HSE06 gives C4H7InO5 (Cmcm) an optical dielectric constant of 2.37, a real part of the refractive index of 1.54, a birefringence of 0.094, a normal-incidence reflectance below the band gap of 0.045 and an αel of 12.9 Å³ per formula unit. HSE06 gives irarsite (IrAsS) (P213) an optical dielectric constant of 12.6, a real part of the refractive index of 3.55, a birefringence of 0.000, a normal-incidence reflectance below the band gap of 0.314 and an αel of 9.30 Å³ per formula unit. r²SCAN gives Ag2HPO4 (P3112) (remark: has imaginary modes) an optical dielectric constant of 3.50, a real part of the refractive index of 1.87, a birefringence of 0.008, a normal-incidence reflectance below the band gap of 0.092, an αel of 10.8 Å³ per formula unit and a highest infrared-active longitudinal optical mode frequency of 1377 cm-1. Experimentally, Ag2HPO4 (phase not stated) has a refractive index of 1.7983 (at 589 nm, along c, 298 K). HSE06 predicts that RbBiS2 (R-3m) has an optical dielectric constant of 6.72, a real part of the refractive index of 2.59, a birefringence of 0.689, a normal-incidence reflectance below the band gap of 0.197 and an αel of 17.8 Å³ per formula unit. r²SCAN+U and HSE06 gives MnSc2TiO6 (R3) an optical dielectric constant of 4.53, a vibrational part of the static dielectric constant of 16.3, a real part of the refractive index of 2.13, a birefringence of 0.062, a normal-incidence reflectance below the band gap of 0.130 and an αel of 14.6 Å³ per formula unit. HSE06 predicts that Rb2LiVCl6 (C2/m) has an optical dielectric constant of 2.90, a real part of the refractive index of 1.70, a birefringence of 0.011, a normal-incidence reflectance below the band gap of 0.068 and an αel of 23.3 Å³ per formula unit. HSE06 gives Rb2Te2 (Pbam) an optical dielectric constant of 5.18, a real part of the refractive index of 2.28, a birefringence of 0.577, a normal-incidence reflectance below the band gap of 0.152 and an αel of 21.5 Å³ per formula unit. HSE06 gives BiInGeO5 (C2/c) an optical dielectric constant of 4.35, a real part of the refractive index of 2.09, a birefringence of 0.051, a normal-incidence reflectance below the band gap of 0.124 and an αel of 13.6 Å³ per formula unit.